First-principles data

## YPtAs [P6₃/mmc, hexagonal]
r2SCAN results
wavenumber shift per unit pressure of the highest-lying mode: 3.2 cm-1/GPa
−∂ln ν/∂ln V for the topmost phonon mode: 1.68
minimum mode Grüneisen parameter γ_min (ω ≥ 50 cm-1): 1.4
bulk modulus B: 114 GPa

## In₂SeS₂ [I4₁md, tetragonal]
r²SCAN+rVV10 results
wavenumber shift per unit pressure of the highest-lying mode: 9.8 cm-1/GPa
−∂ln ν/∂ln V for the topmost phonon mode: 0.57
minimum mode Grüneisen parameter γ_min (ω ≥ 50 cm-1): -0.1
bulk modulus B: 20 GPa

## β-MgMoO₄ [C2/m, monoclinic]
r2SCAN results
wavenumber shift per unit pressure of the highest-lying mode: 5.8 cm-1/GPa
−∂ln ν/∂ln V for the topmost phonon mode: 0.54
minimum mode Grüneisen parameter γ_min (ω ≥ 50 cm-1): -3.6
bulk modulus B: 92 GPa

## Sr₂CuO₂Br [R-3m, rhombohedral]
r2SCAN results
wavenumber shift per unit pressure of the highest-lying mode: 7.0 cm-1/GPa
−∂ln ν/∂ln V for the topmost phonon mode: 0.58
minimum mode Grüneisen parameter γ_min (ω ≥ 50 cm-1): 0.4
bulk modulus B: 53 GPa

## monoclinic PdSe₂
r2SCAN results
wavenumber shift per unit pressure of the highest-lying mode: 3.6 cm-1/GPa
−∂ln ν/∂ln V for the topmost phonon mode: 0.76
minimum mode Grüneisen parameter γ_min (ω ≥ 50 cm-1): -0.59
bulk modulus B: 49 GPa

## Ba₃Hf₂O₇ [I4/mmm, tetragonal]
r2SCAN results
wavenumber shift per unit pressure of the highest-lying mode: 7.0 cm-1/GPa
−∂ln ν/∂ln V for the topmost phonon mode: 1.39
minimum mode Grüneisen parameter γ_min (ω ≥ 50 cm-1): -0.11
bulk modulus B: 134 GPa

## Ti₄C₃N [R-3m, rhombohedral]
r2SCAN results
wavenumber shift per unit pressure of the highest-lying mode: 3.1 cm-1/GPa
−∂ln ν/∂ln V for the topmost phonon mode: 1.12
minimum mode Grüneisen parameter γ_min (ω ≥ 50 cm-1): 1.12
bulk modulus B: 271 GPa

## FeSi-type PtAl
r2SCAN results
wavenumber shift per unit pressure of the highest-lying mode: 3.5 cm-1/GPa
−∂ln ν/∂ln V for the topmost phonon mode: 2.08
minimum mode Grüneisen parameter γ_min (ω ≥ 50 cm-1): 1.6
bulk modulus B: 203 GPa

## RuGa₂ [Fddd, orthorhombic]
r2SCAN results
wavenumber shift per unit pressure of the highest-lying mode: 2.6 cm-1/GPa
−∂ln ν/∂ln V for the topmost phonon mode: 1.56
minimum mode Grüneisen parameter γ_min (ω ≥ 50 cm-1): 1.22
bulk modulus B: 176 GPa

## C14 Laves phase TaFe₂
r2SCAN results
wavenumber shift per unit pressure of the highest-lying mode: 3.0 cm-1/GPa
−∂ln ν/∂ln V for the topmost phonon mode: 1.48
minimum mode Grüneisen parameter γ_min (ω ≥ 50 cm-1): 0.4
bulk modulus B: 194 GPa

## InAlN₂ [I-42d, tetragonal]
r2SCAN results
wavenumber shift per unit pressure of the highest-lying mode: 6.6 cm-1/GPa
−∂ln ν/∂ln V for the topmost phonon mode: 1.62
minimum mode Grüneisen parameter γ_min (ω ≥ 50 cm-1): 0.1
bulk modulus B: 174 GPa

## CaMgNi4 [F-43m]
r2SCAN results
wavenumber shift per unit pressure of the highest-lying mode: 6.4 cm-1/GPa
−∂ln ν/∂ln V for the topmost phonon mode: 2.62
minimum mode Grüneisen parameter γ_min (ω ≥ 50 cm-1): 0.3
bulk modulus B: 116 GPa

## Zr₂TaC₂ [C2/c, monoclinic]
r2SCAN results
wavenumber shift per unit pressure of the highest-lying mode: 4.2 cm-1/GPa
−∂ln ν/∂ln V for the topmost phonon mode: 1.20
minimum mode Grüneisen parameter γ_min (ω ≥ 50 cm-1): 0.4
bulk modulus B: 188 GPa

## NdSbO₄ [P2₁/c, monoclinic]
r2SCAN results
wavenumber shift per unit pressure of the highest-lying mode: 5.8 cm-1/GPa
−∂ln ν/∂ln V for the topmost phonon mode: 1.18
minimum mode Grüneisen parameter γ_min (ω ≥ 50 cm-1): 0.1
bulk modulus B: 154 GPa

## Mn₃Ni₂₀P₆ [Fm-3m, cubic]
r2SCAN results
wavenumber shift per unit pressure of the highest-lying mode: 3.8 cm-1/GPa
−∂ln ν/∂ln V for the topmost phonon mode: 1.63
minimum mode Grüneisen parameter γ_min (ω ≥ 50 cm-1): 1.0
bulk modulus B: 199 GPa

## CaNbO4 [P-1]
r2SCAN results
wavenumber shift per unit pressure of the highest-lying mode: 7.2 cm-1/GPa
−∂ln ν/∂ln V for the topmost phonon mode: 0.64
bulk modulus B: 87 GPa